First-principles data

elementary step CHOH* → CH* + OH* on RhAl(110) with mixed Al/Rh termination
functional: RPBE//rev-vdW-DF2
remark: not checked against measurements
ΔE<sub>rxn</sub> (species adsorbed separately): -0.19 eV

elementary step Al(CH<sub>2</sub>CHCH<sub>2</sub>)I<sub>2</sub>* → AlI<sub>2</sub>* + CH<sub>2</sub>CHCH<sub>2</sub>* on CoAl(110) with mixed Al/Co termination
functional: rev-vdW-DF2
remark: this method missed its lab check; an adsorbate has partly split; close to its periodic image, so may depend on the cell's size; only an estimate, as no saddle converged
forward barrier E<sub>a</sub>,fwd, referenced to the adsorbed reactant: 0.66 eV

regular Si-Si bond site in the near-interface region of SiO<sub>2</sub> on (001)-oriented Si<sub>0.75</sub>Ge<sub>0.25</sub> pseudomorphically strained to Si, 1.6 Å into the Si0.75Ge0.25 from interface 1, total charge 0, reaction: Si-Si + HCl → Si-Cl + H-Si
functional: HISS
remark: one path at one site in one model; more than one step, with one saddle converged; not checked against measurements
energy of the transition state with respect to the neutral site plus free HCl: 2.34 eV

bare Ru(0001), reaction Ru(tmm)(CO)3 → C7H5O3Ru* + H* (by C-H scission; Ru(tmm)(CO)3 = tricarbonyl(trimethylenemethane)ruthenium) at a full inhibitor layer of methanesulfonic acid (bound by MeSO3H → CH3SO3* + ½ H2; 5.7 per nm²), 1.57 nm² cell, gas at 10 Pa
functional: transition-state theory on r2SCAN+rVV10
remark: not checked against measurements; a higher saddle may lie on the way; an inhibitor lifts off the surface, over an unknown barrier; includes a rearrangement of the surface; the inhibitors move aside, over an unknown barrier; with estimated vibrations
log10 of the forward prefactor in s⁻¹ at 250 °C, with the adsorbed state as the initial state: 12.5
decadic logarithm of the rate coefficient in s⁻¹ for reaction out of the adsorbed state at 250 °C: -14.1

a-InGaZnO (In:Ga:Zn = 1:1:2), In atom (neighbours O at 2.06, 2.10, 2.31 and 2.32 Å; H at 1.72 Å; nearest metal Zn at 3.08 Å; 1.72 Å from the defect) at an O vacancy holding one H (charge +1; as H on metal; the missing O was bonded to 2 In and 2 Zn; nearest metals In at 1.9 Å, Zn at 2.5 Å, In at 2.6 Å, Zn at 3.0 Å and Zn at 3.4 Å)
functional: r2SCAN ΔSCF
remark: not checked against measurements; a learned potential made the glass; without the cell's charged background, about 0.2 eV higher per unit of positive charge
ΔBE(In 3d) relative to the In mean in the defect-free film: 0.20 eV

Si [Fd-3m], Ga on Si's site at the extrinsic stacking fault on (111), charge -1, relative to its site in the bulk
functional: HSE06 on r2SCAN geometries (VASP)
remark: not checked against measurements
E<sub>site</sub> at d = 1.2 Å from the fault center (cubic layer): -0.009 eV
site energy at 2.0 Å from the fault center (hexagonal stacking): -0.028 eV
site energy at 4.3 Å from the fault center (hexagonal stacking): -0.030 eV

Cu2O(100) with 5.6 bridging OH per nm² (a model of copper's native oxide), reaction O-H* + MoF6 → O-MoF5* + HF, 1.43 nm² cell, gas at 10 Pa
functional: transition-state theory on rev-vdW-DF2//r2SCAN+rVV10
remark: this method missed its lab check on sticking probabilities; a spin crossing wasn't calculated; a structure isn't fully relaxed; an electron probably moves on adsorption; the adsorbed molecule is an ion
activation energy of the reaction from the adsorbed state, from the local Arrhenius slope at 250 °C: 0.58 eV
decadic logarithm of the rate coefficient in s⁻¹ for reaction out of the adsorbed state at 250 °C: 6.1

amorphous In-Ga-Zn oxide (In:Ga:Zn = 3:1:2), In atom (bonded to 6 O; to 5 O without the defect; 3.66 Å from the defect) at interstitial H (charge +1; as a hydroxyl; nearest metals In at 2.6 Å, In at 2.6 Å, In at 2.7 Å, In at 3.1 Å and In at 3.3 Å)
functional: DFT-r2SCAN
remark: not checked against measurements; a learned potential made the glass; without the cell's charged background, about 0.2 eV higher per unit of positive charge; with the core hole its sign may differ
initial-state In 1s binding energy relative to the average for indium in the defect-free film: -0.28 eV
initial-state contribution to the In 1s binding energy shift, referenced to the same atom with no defect present: 0.05 eV

layered hexagonal (held flat) Al0.67Sc0.33N with B on 12.5% of the cation sites, stress-free, one quasi-random Al26Sc16B6N48 cell
functional: HSE06 on r2SCAN+rVV10 geometries
remark: not checked against measurements
VBM relative to wurtzite, aligned at the anions: 0.71 eV
conduction band minimum relative to that of the wurtzite phase, anion-aligned: 0.07 eV

bare Mo(110) slab, reaction Ru(tmm)(CO)3 → C7H5O3Ru* + H* (by C-H scission; Ru(tmm)(CO)3 = tricarbonyl(trimethylenemethane)ruthenium) at a full inhibitor layer of (dimethylamino)trimethylsilane (bound by SiMe3(NMe2) → SiC5H14N* + ½ H2; 2.0 per nm²), 1.54 nm² cell, gas at 10 Pa
functional: transition-state theory on rev-vdW-DF2//r2SCAN+rVV10
remark: not checked against measurements; from a constrained structure, not a true saddle; its electronic state is in doubt; the top may be a constrained point on the way into the layer; with estimated vibrations
decadic logarithm of the rate coefficient in s⁻¹ for reaction out of the adsorbed state at 250 °C: 6.1

amorphous SiOCN network in which 11% of the atoms are hydrogen (simulation cell Si<sub>40</sub>O<sub>40</sub>N<sub>18</sub>C<sub>10</sub>H<sub>14</sub>), one HCl molecule, at one cell's bottleneck, centred 1.96 Å from the nearest atom of the undisturbed glass, closest contact H to O 2.07 Å, at the transition state
functional: r2SCAN+rVV10
remark: the glass is a bond-switching model; for the intact gas, which may also react with the glass
net charge of the molecule from Bader analysis: 0.00 e
bond length r of the molecule: 1.283 Å
largest shift in position of a host atom: 0.31 Å
strain energy E<sub>strain</sub> of the host glass: 0.13 eV

Pt in place of one Ti atom 1.0 Å below the Si-terminated C49-TiSi2(021) surface, axes a < c < b
functional: r2SCAN+rVV10 on rescaled rev-vdW-DF2 geometries
remark: the same calculation in rev-vdW-DF2 missed its lab check on pure metals; the real surface would probably be partly covered by its own adatoms
reaction energy ΔE for host + Pt(s) → Pt-substituted host + Ti(s): 0.85 eV
segregation energy relative to the equivalent site 4.5 Å below the surface (negative if this site is favored): -1.74 eV

β-trisilicon tetranitride, P<sub>Si</sub> defect, charge +1, no free-carrier scattering, 1e20 defects/cm³, averaged over directions
functional: HSE06 (partly with r2SCAN force constants) + T-matrix and Boltzmann transport
remark: the same calculation in r2SCAN missed its lab check on dopants that give free carriers; the defect's scattering is probably a little low; this method makes the pure crystal's conductivity far too high
300 K lattice thermal conductivity with phonon MFPs boundary-limited to 20 nm: 24.0 W/m·K
300 K lattice thermal conductivity with phonon MFPs boundary-limited to 100 nm: 61.4 W/m·K
300 K lattice thermal conductivity with phonon MFPs boundary-limited to 1000 nm: 129 W/m·K

OH-terminated a-SiO<sub>2</sub>, 4.1 OH/nm², etch step (*O)2SiF2 + H2O(g) → (*O)SiF2(OH) + *OH (H2O breaking the Si-O back bond), at a site where one Si atom starts bonded to F at 1.58, F at 1.58, O at 1.59, O at 1.61 Å, 1.45 nm² cell
functional: r2SCAN+rVV10
remark: one patch of a glass that a learned potential made; one site of one small amorphous model; the reference surface relaxed to a lower form; the surface is metastable, as it has a lower form
Bader charge on the reacting Si atom in the transition state: 3.37 e
Bader charge on the reacting H atom in the transition state: 0.65 e

otherwise adsorbate-free Si(001)-(2×1) slab containing rebonded SB steps, reaction CH3* + H* → CH4(g) (recombinative desorption) at two neighbouring rebonded atoms at a step's foot (Si-CH3 and Ge-H), 4.73 nm² cell
functional: transition-state theory on r2SCAN+rVV10
remark: this method missed its lab check on barriers; its electronic state is in doubt; the steps were kept buckled, though a level form with spins is lower in some methods
log10 of the rate coefficient for crossing the barrier, in s⁻¹, at 400 °C: -5.4
log10 of the rate coefficient for crossing the barrier, in s⁻¹, at 600 °C: -1.1
log10 of the rate coefficient for crossing the barrier, in s⁻¹, at 800 °C: 1.6
log10 of the rate coefficient for crossing the barrier, in s⁻¹, at 1000 °C: 3.5

Si-N bond scission by aqueous HF in Si(NH<sub>2</sub>)(OH)<sub>2</sub>-N(SiH<sub>3</sub>)<sub>2</sub> (a model cluster for Si3N4), 3 further explicit waters, etchant at 1 mol/L, associative path
functional: ωB97M-V/C-PCM//B3LYP-D4
remark: this method missed its lab check; probably overstates the barrier, as another protonated group would leave first; a lower path may exist; ωB97M-V's Si-N barriers are far below those from measured etch rates
overall free-energy barrier ΔG‡ (25 °C, largest climb from the reactants or any earlier minimum): 73.2 kJ mol⁻¹
log₁₀(k<sub>TST</sub>/s⁻¹) per bond (25 °C, [etchant] = 1 M): 0.0

reaction CO* → C* + O* on Al/Ni-terminated NiAl(110) precovered with 8.5 CO per nm², 0.94 nm² cell
functional: r2SCAN+rVV10//rev-vdW-DF2
remark: not checked against measurements; the surface itself rearranges
ΔE<sub>rxn</sub> (species adsorbed separately): 0.00 eV

a-InGaZnO (In:Ga:Zn = 2:1:1), O atom (bonded to 1 In, 1 Ga and 1 Zn; 3.90 Å from the defect) at interstitial H (charge +1; as a hydroxyl; nearest metals In at 2.6 Å, In at 2.8 Å, Ga at 2.8 Å, In at 2.9 Å and Ga at 3.1 Å)
functional: LAK on r2SCAN geometries
remark: such values missed their lab check; a learned potential made the glass
NQCC C_Q for ¹⁷O: 4.83 MHz

Hf(NMe2)4 adsorbed on TiN(111), with a full layer of NH in the places of the next N, coverage 0.68 per nm², intact
functional: r2SCAN+rVV10
remark: not checked against measurements; an idealized termination
adsorbate binding energy E<sub>b</sub> (more negative = stronger binding): -0.87 eV

rock salt Ga0.75Sc0.25N with In on 16.7% of the cation sites, stress-free, one quasi-random Ga28Sc12In8N48 cell
functional: DFT-r2SCAN
remark: the same calculation in r2SCAN+rVV10 missed its lab check
relative energy with respect to the wurtzite phase: 473.9 meV per formula unit

a C dangling bond (backed by three Si) near the interface of SiO2 on the polar faces of 4H-SiC (model 3), 0.9 Å into the 4H-SiC from interface 2, the C face, (000-1), of 4H-SiC against SiO2
functional: DFT-HSE06
remark: one site in one model; one charge is only metastable; this method failed its lab check
(+1/0) charge transition level above the VBM of 4H-SiC: -0.23 eV

a-InGaZnO (In:Ga:Zn = 5:1:3), In atom (bonded to 6 O; 3.43 Å from the defect) at an O vacancy (charge +2; the missing O was bonded to 2 In and 1 Zn; nearest metals Zn at 2.0 Å, In at 2.4 Å, In at 2.5 Å, In at 3.4 Å and In at 3.5 Å)
functional: LAK on r2SCAN geometries
remark: such values missed their lab check, which had only other elements; a learned potential made the glass
¹¹⁵In quadrupole coupling C_Q (eQV_zz/h): 186 MHz

Ga-Zn-O in the amorphous phase (Ga:Zn at. ratio 1:5), O atom (bonded to 1 Ga and 3 Zn at 1.91 to 2.05 Å), defect-free, quenched sample 2
functional: LAK on r2SCAN geometries
remark: such values missed their lab check; a learned potential made the glass; the sign means little, as η is near 1
NQCC C_Q for ¹⁷O: -3.18 MHz

nickel monosilicide [Pnma], Na<sub>Si</sub> defect
functional: optB86b-vdW on r2SCAN geometries
remark: not checked against measurements
heat of solution of sodium (references: bulk Na and bulk Si): 2.00 eV

In-Ga-O in the amorphous phase (In:Ga at. ratio 3:1), In atom (bonded to 5 O; 3.94 Å from the defect) at an O vacancy (charge 0; the missing O was bonded to 3 In and 1 Ga; nearest metals Ga at 1.6 Å, In at 1.9 Å, In at 2.4 Å, In at 2.5 Å and In at 3.7 Å)
functional: DFT-r2SCAN
remark: not checked against measurements; a learned potential made the glass; with the core hole its sign may differ
initial-state In 1s binding energy relative to the average for indium in the defect-free film: -0.21 eV
initial-state contribution to the In 1s binding energy shift, referenced to the same atom with no defect present: 0.00 eV

gas-phase reaction Hf(NEtMe)(OMe)3 → HfH(OMe)3 + MeN=CHMe
functional: PBE0-D3(BJ)
remark: not checked against measurements; the saddle lies below the separated products
ΔH‡ (298 K), one step: 167.7 kJ mol⁻¹
ΔS‡ (298 K, 1 bar), one step: -22 J/(mol K)

gaseous MoO(NH2)2, name: diamidooxomolybdenum
functional: CCSD(T)//ωB97X-D3(BJ)
remark: not checked against measurements; a ground state's spin is unsure
IP_vert: 7.00 eV
adiabatic ionization potential: 7.02 eV
vertical electron affinity: 0.06 eV
AEA: 0.94 eV

oxidative addition reaction RhCl₃ + NH₃ → RhH(NH₂)Cl₃ in the gas phase
functional: PW6B95-D3(BJ)//ωB97X-D3(BJ)
remark: the same calculation in ωB97M-V missed its lab check on transition metals' reaction enthalpies; a ground state's spin is unsure; a species has a lower, rearranged form
H(products) − H(reactants) at 298 K: 37.8 kJ mol⁻¹

non-crystalline Al<sub>2</sub>O<sub>3</sub> layer over a non-crystalline In<sub>3</sub>GaZn<sub>2</sub>O<sub>8</sub> underlayer, Zn atom (bonded to 4 O at 1.92 to 2.07 Å; 0.8 Å into the amorphous In3GaZn2O8 from the interface) in a stack
functional: r2SCAN ΔSCF on HSE06 geometries
remark: atoms' shifts narrowly missed their lab check; one small model of the interface
Zn 2p binding energy shift relative to the average inside the amorphous In<sub>3</sub>GaZn<sub>2</sub>O<sub>8</sub>: 0.34 eV

amorphous InGaZnO<sub>4</sub> generated with a cooling rate of 270 K/ps, O atom (bonded to 1 Ga and 3 Zn; 2.84 Å from the defect) at an O vacancy holding one H (charge -1; as H on metal; the missing O was bonded to 2 In and 2 Zn; nearest metals Zn at 1.7 Å, Zn at 1.9 Å, In at 2.7 Å, In at 2.7 Å and Ga at 3.2 Å)
functional: DFT-r2SCAN
remark: not checked against measurements; a learned potential made the glass; metals trap two of the electrons, and in HSE06 such forms are almost never as stable as charge +1; includes a lasting rearrangement of the glass; without the cell's charged background, about 0.2 eV higher per unit of positive charge; with the core hole its sign may differ
initial-state O 1s binding energy relative to the average for oxygen in the defect-free film: 0.49 eV
initial-state contribution to the O 1s binding energy shift, referenced to the same atom with no defect present: 0.23 eV

the gas-phase reaction AlH(CH3)I → AlH(CH3) + I
functional: optB88-vdW//PBE0-D3(BJ)
remark: not checked against measurements
298 K enthalpy of reaction: 338.8 kJ mol⁻¹

gaseous C2H3Cl, name: chloroethylene
functional: ωB97M-V//ωB97X-D3(BJ)
remark: not checked against measurements; the ion is at best metastable
adiabatic electron affinity for forming the anion as weakly bound fragments: -0.13 eV